DFT results

r2SCAN ΔSCF predicts that an Al atom (bonded to 7 Ti at 2.80 to 3.05 Å and 1 Hf at 3.36 Å; in the electrode's outer plane) in a stack of Ti₃AlC(001)/monoclinic HfO₂(001)/Ti₃AlC(001) (remark: atoms' shifts narrowly missed their lab check; one small model of the interface; the stack's own moments are left out; the frozen core made Al's shifts 12% off in test molecules) has a ΔBE (Al 2p, vs. electrode-interior mean) of 0.13 eV.
r2SCAN-D4//rev-vdW-DF2 predicts that solid In(Me)3 (molecular solid crystallizing in P42/n, primitive cell containing 8 formula units) (remark: the same calculation in rev-vdW-DF2 missed its lab check on differences between like compounds; the crystal has an imaginary mode) has an E_sub (no ZPE or thermal corrections) of 73.8 kJ/mol, a Δ_subH at 298 K of 65.8 kJ/mol and a van der Waals (D4) contribution to the static-lattice sublimation energy of 27.3 kJ/mol.
RPBE//rev-vdW-DF2 gives the reaction CH4* → CH3* + H* on Ir(111) precovered with 5.8 I per nm² (1.03 nm² cell) (remark: the reactant is unbound in this method, so this means little) an E_TS − E_IS, with the adsorbed reactant as initial state of 1.32 eV.
rev-vdW-DF2 predicts that Si-terminated TaSi₂(101̄2) with one Ta atom 4.2 Å below the surface replaced by Ru (remark: this method missed its lab check on pure metals) has a formation energy of substitutional Ru on the Ta site (referenced to the elemental solids) of 0.72 eV.